DFT results

Formula, Space group, Case, Theory, Vacuum work function [eV], experimental value
cubic Nb3Ir, Pm-3n, (110) facet, r2SCAN, 3.96, -
tetragonal LaFe2Ge2, I4/mmm, (103) facet, r2SCAN, 3.80, -
orthorhombic Y2Al3Si4, Cmce, (110) facet, r2SCAN, 3.84, -
monoclinic HfZrNiP, P21/m, "(012) facet, spin polarization neglected", r2SCAN, 3.73, -
C15 LaMg2, -, (100) facet, r2SCAN, 3.18, -
ZrZnGe2, P4/nmm, (111) surface, r2SCAN, 4.34, -
tetragonal ZrPd2Cu, I4/mmm, (110) facet, r2SCAN, 3.98, -
tetragonal CaCr4C4, I4/m, (310) facet, r2SCAN, 4.04, -
hexagonal YIr3Ga2, P6/mmm, (20-21) facet, r2SCAN, 4.44, -
rhombohedral Fe6CoGe, R3m, (11-20) facet, r2SCAN, 4.76, -
YTi4N5, Immm, (001) surface, r2SCAN, 1.95, -
ThCu2Si2, I4/mmm, (112) surface, r2SCAN, 4.32, -
A15 trimolybdenum silicide, -, (110) facet, r2SCAN+rVV10, 4.66, -
Fe2Co2Al, I4/mmm, (110) surface, r2SCAN, 4.71, -
B19 WIr, -, (011) facet, r2SCAN, 4.74, -
tetragonal YSi3, I4/mmm, (301) facet, r2SCAN, 3.95, -
cubic Hf2ReOs, Fm-3m, (311) facet, r2SCAN, 3.67, -
tetragonal TbNi2B2C, I4/mmm, "(112) facet, spin polarization neglected", r2SCAN, 4.01, -
cubic TiVRe2, Fm-3m, (311) facet, r2SCAN, 4.02, -
orthorhombic Sc2ZrN2, Immm, (010) facet, r2SCAN, 2.50, -
D8m pentatungsten trisilicide, -, (211) facet, r2SCAN, 4.58, -
rhombohedral Zr2Ti3Os, R-3m, (01-12) facet, r2SCAN, 3.53, -
monoclinic Ti4Zn2O, C2/m, (31-1) facet, PBEsol, 4.00, -
tetragonal LiCu3, I4/mmm, (100) facet, r2SCAN, 3.84, -
1T-silicon ditelluride, P-3m1, (0001) facet, r2SCAN+rVV10, 5.06, -
trigonal BaAl2Ge2, P-3m1, (20-21) facet, r2SCAN, 2.83, -
orthorhombic NiGe, Pnma, "(011) surface, no spin", r2SCAN, 4.74, -
cubic Ni3Ga, Pm-3m, (110) facet, r2SCAN, 4.34, -
orthorhombic ScIn2, Cmmm, (131) facet, r2SCAN, 4.06, -
elemental silver, -, (111) facet, r2SCAN, 4.41, "work function = 4.46 eV (single crystal, (111) face)"
tetragonal Hf2In, I4/mcm, (111) facet, r2SCAN+rVV10, 4.08, -
tetragonal Ti5Si4, P41212, (201) facet, PBEsol, 4.22, -